DFT results

| formula | symmetry | system | method | remark | result | experiment |
|---|---|---|---|---|---|---|
| NaLi2AlF6 | P-1, triclinic | - | r2SCAN+rVV10 | - | volumetric mass density 3.07 g/cm^3; formation energy with respect to competing phases 13 meV atom⁻¹; cohesive energy (E_coh) 4.81 eV per atom | - |
| AgCoF5 | P2/m | - | r2SCAN+U | - | largest atomic magnetic moment 3.10 μB; magnetization 0.00 T; lowest energy among non-FM spin configurations, referenced to FM -184 meV per magnetic atom | - |
| VFe3Ni4 | Cmmm, orthorhombic | - | r2SCAN+rVV10 | - | mean atomic volume 11 Å3/atom | - |
| Mg2CdSb2 | P3m1, trigonal | - | r2SCAN+rVV10 | - | E_form -0.3 eV per atom | - |
| Cs2LiAgTe4 | I-4m2, tetragonal | - | r2SCAN meta-GGA | - | E_form -0.8 eV per atom | - |
| WC-type niobium nitride | P-6m2, hexagonal | - | derived from r2SCAN and from the RPA on formation and cohesion (on PBE's orbitals) | - | random-phase approximation (RPA) correction to the energy of formation 0.12 eV per atom | - |
| TiNbOsB2 | Pnnm, orthorhombic | - | r2SCAN meta-GGA | - | volumetric mass density 10.18 g/cm^3; cohesive energy (E_coh) 7.14 eV per atom; D(E_F) 0.30 per eV per atom | - |
| Ac3SiBi2 | C2/m, monoclinic | - | r2SCAN meta-GGA | - | volumetric mass density 8.30 g/cm^3; formation energy with respect to competing phases 64 meV atom⁻¹; cohesive energy (E_coh) 4.32 eV per atom; D(E_F) 0.17 per eV per atom | - |
| Ag2VO4 | C2/m, monoclinic | - | DD-r2SCANH with spin-orbit coupling | - | calculated E_g 0.9 eV | - |
| Eu2OsH6 | Fm-3m | - | r2SCAN meta-GGA | - | total magnetic moment per atom 1.6 μ_B/atom | - |
| Th(SeO3)F2 | P-1 | - | r2SCAN+rVV10 | - | total magnetic moment per atom 0.0 μ_B/atom | - |
| sodium nitrate (NaNO3) | Fdd2, orthorhombic | - | r2SCAN meta-GGA | - | total magnetic moment per atom 0.0 μ_B/atom | - |
| ScU2B3N3 | Cmcm | - | r2SCAN meta-GGA | - | largest atomic magnetic moment 1.39 μB; magnetization 0.00 T; magnitude of the spin polarisation P at the Fermi energy 0.0 %; lowest energy among non-FM spin configurations, referenced to FM -8.2 meV per magnetic atom | - |
| RuReO4 | I41md, tetragonal | - | the learned potential PET-MAD, at its own relaxed structure and not DFT's | - | equilibrium volume predicted by a machine-learned interatomic potential 10.73 Å3/atom; ML-potential energy of formation for structures optimised with the same potential -1.421 eV per atom; ML-potential decomposition energy (negative if stable, all structures relaxed with the same potential) 47 meV atom⁻¹ | - |
| LiNbO3-type PbZnO3 | - | - | r2SCANh | - | mean atomic volume 12 Å3/atom | - |
| TbMgCu | P-62m, hexagonal | - | DFT (PBE) | 4f moments left out | total magnetic moment per atom 0.0 μ_B/atom | - |
| ThIr2B2 | Fddd, orthorhombic | - | DFT (PBEsol) | - | volumetric mass density 14.29 g/cm^3; D(E_F) 0.51 per eV per atom | - |
| alpha-KNO3 | Pnma | - | r2SCAN meta-GGA | - | volumetric mass density 2.16 g/cm^3; formation energy with respect to competing phases -271 meV atom⁻¹; cohesive energy (E_coh) 3.89 eV per atom | density = 2.11 g/cm³ (α, 289 K), cohesive energy = 1804.1 kJ/mol (enthalpy of atomisation at 298 K) |
| Sc3CoNi2Sb3 | I-4m2, tetragonal | - | DFT (PBE) | - | E_form -0.8 eV per atom | - |
| Ba2BiNbO6 | R-3, rhombohedral | - | r2SCAN meta-GGA | - | ε_elec from r2SCAN 5.47 | - |
| inverse spinel MgGa2O4 | Imma | no spin | r2SCAN+U | - | volumetric mass density 5.35 g/cm^3 | MgGa2O4 (spinel, Fd-3m): density = 5.298 g/cm³ (X-ray density) |
| GdPaO4 | I41/amd, tetragonal | - | r2SCAN meta-GGA | - | total magnetic moment per atom 0.0 μ_B/atom | - |
| manganese ferrocyanide (Mn2Fe(CN)6) | P-31m, trigonal | - | r2SCAN meta-GGA | - | total magnetic moment per atom 0.0 μ_B/atom | - |
| Os2TaAl | Fm-3m, cubic | - | r2SCAN meta-GGA | - | total magnetic moment per atom 0.0 μ_B/atom | - |